Calculated properties

formula  symmetry  method  result
orthorhombic LiB6  Cmmm, no. 65  DFT (r2SCAN)  ΔE_f -0.18 eV/atom
orthorhombic BaZrOs3PtAl3  Pmmn, no. 59  DFT (r2SCAN)  bulk modulus B_0 57 GPa
cubic HgZnIn4Se8  F-43m, no. 216  r2SCAN+rVV10  volume 25.6 Å³ per atom
La2NiSi2  Cmcm  DFT (r2SCAN)  crystal density 5.76 g/cm3; energy relative to competing phases 154 meV/atom; cohesive energy per atom 5.00 eV/atom; density of states at the Fermi energy 0.60 per eV per atom